DFT results

1. MgNbB4 in Pmma: DFT-r2SCAN shear modulus of elasticity 212 GPa, Young's modulus of elasticity 484 GPa
2. thortveitite-type Sc2Ge2O7, gap: G0W0: G₀W₀@r²SCAN theoretical smallest direct gap from G₀W₀, neglecting the electron–hole interaction 7.19 eV
3. Ag3Ge2Si3P6 in #217, temperature: 900, bands: hse06, carriers: electrons, doping: 19: strained cells' levels (r²SCAN, without spin-orbit coupling) deformation potential constant E1 for electrons 1.4 eV
4. LaYCu2Sn2 in #156: DFT-r2SCAN theoretical band-gap energy 0.00 eV
5. LaY2Mg in R-3m, spin-orbit: if heavy: DFT-r2SCAN Allen-Dynes logarithmic average frequency ωln (r2SCAN, any SOC correction included) 7.7 meV, London magnetic penetration depth of the defect-free crystal (r2SCAN plus any SOC correction) 88 nm, clean-limit coherence length (r2SCAN, with any SOC correction) 117 nm, relative spread of the superconducting gap over the Fermi surface (r2SCAN, with any SOC correction) 72 %, product λ⟨ω²⟩ of EPC constant and mean square phonon frequency in r2SCAN, with any SOC correction 73 meV²
6. Nd7ThB48 in P4/mmm: DFT-r2SCAN incompressibility 184 GPa
7. TiNb2C3(130) surface in #71: DFT-r2SCAN γ_surf 1.66 J m-2
8. Pd19Pt2Au6O30 in #65: DFT-r2SCAN formation energy -0.47 eV per atom
9. AgPbZn2O4 in #121: DFT-r2SCAN (remark: the magnetic order is undecided) maximum magnetic moment on an individual atom 0.15 μB, magnetic polarization J 0.08 T, absolute spin polarisation at the Fermi level 50 %
10. Mg6AgZn3 in P63mc: r²SCAN, from the optical spectrum intraband plasma energy ħω_p 4.99 eV
11. LiIn3Ta2O6 in #193: r²SCAN+rVV10 crystallographic density Dx 7.46 g/cm³, E_hull (compound itself excluded from the hull) 144 meV/atom, cohesion energy 5.77 eV per atom, total density of states (TDOS) at EF 0.20 per eV per atom
12. Na2Cd3SnO6 in P3112: DFT-r2SCAN cell volume per atom 12.5 A^3/atom